First-principles data

## tetragonal PrNd3 (space group I4/mmm, #139), (100) surface plane
r2SCAN results
specific surface energy: 0.84 J/m^2

## RuB (space group P63/mmc)
r2SCAN results
computed energy gap: 0.00 eV

## orthorhombic Fr2PtSb2 (space group Cmcm, #63)
r2SCAN+rVV10 results
magnetization M: 0.00 μB per atom

## MnTaNb2S6 (space group P6322)
r2SCAN+rVV10 results
E_form: -1.32 eV per atom

## monoclinic Sr3CuNbN4 (space group P21/c, #14), spin polarization neglected
r2SCAN results
cell volume per atom: 17.7 A^3/atom

## Cu3NiO6 (space group C2/m)
HSE06 results
magnetization M: 0.00 μB per atom

## tetragonal Bi2O3 (space group P42/m, #84)
DD-r2SCANH with spin-orbit coupling results
DD-r²SCANH direct–fundamental gap difference E_g,dir − E_g: 0.74 eV

## CrGe2O6 (space group Fdd2)
r2SCAN+U results
maximum spin polarization of the current over all directions: 0.00 %
largest altermagnetic band splitting: 0.00 eV
average altermagnetic spin splitting: 0.000 eV
E(lowest non-altermagnetic order) − E(lowest altermagnetic order): 0.0 meV per magnetic atom

## tetragonal Co2O(PO4) (space group I41/amd, #141)
r2SCAN+U results
E_form: -1.81 eV per atom

## rock-salt LaTe
SCAN results
magnetization M: 0.00 μB per atom

## orthorhombic Sr2FeAlO5 (space group Ima2, #46)
r2SCAN+U results
E_form: -2.88 eV per atom

## tetragonal Cu2SiO4 (space group I-42d, #122)
r2SCAN+U results
cell volume per atom: 11.2 A^3/atom

## tetragonal MoCrNi6 (space group P4/mmm, #123), double counting: fixed, bands: r2scan, kelvin: 600
r2SCAN+DMFT at 600 K with a fixed double counting, paramagnetic results
gap in the paramagnetic DMFT spectral function: 0.0 eV
instantaneous local moment (DFT+DMFT): 2.86 μ_B

## B20 AuBe
r2SCAN results
magnetization M: 0.00 μB per atom

## monoclinic CuI (space group P21/m, #11)
r2SCAN+rVV10 results
magnetization M: 0.00 μB per atom

## rhombohedral ScSiTe3 (space group R-3, #148)
r2SCAN+rVV10 results
mass density: 4.96 g/cm3
formation energy with respect to competing phases: -35 meV/atom
E_coh: 4.11 eV per atom